Simulation summary

| formula | system | theory | remark | out-of-plane electric field in the film (negative if it opposes the polarization) [MV/cm] |
|---|---|---|---|---|
| MFM capacitor at V = 0 (film: Pca21 Hf0.5Zr0.5O2 (001), both electrodes: TiN (111) with Ti termination) | 8 cation planes thick, ordered alloy, rock-salt TiN strained to fit the film, single domain, polarization counted from cubic fluorite, with Al in place of all the outermost cations and 1/2 O removed for each outermost cation at its top interface, polarized toward the top interface | r²SCAN+rVV10 | not checked against measurements; an interface reacted | -1.9 |
| ferroelectric Pca2_1 Hf0.5Zr0.5O2(001) film sandwiched between W(110) electrodes under short-circuit conditions | 8 cation planes thick, ordered alloy, bcc W strained to fit the film, abrupt single-domain model, polarization counted from cubic fluorite, with 1/2 O removed for each outermost cation at its top interface, polarized toward the top interface | LDA on r²SCAN+rVV10 geometries | not checked against measurements | -1.7 |
| ferroelectric Pca2_1 Hf0.5Zr0.5O2(001) film sandwiched between Mo(110) electrodes under short-circuit conditions | bcc molybdenum constrained to the film's in-plane cell, ordered alloy 8 cationic layers thick, one domain, sharp interfaces, 1/2 surplus nitrogen per outer-layer cation on the top-electrode side, polarization defined against cubic fluorite and pointing away from that side | PBEsol on r²SCAN+rVV10 geometries | not checked against measurements | 0.9 |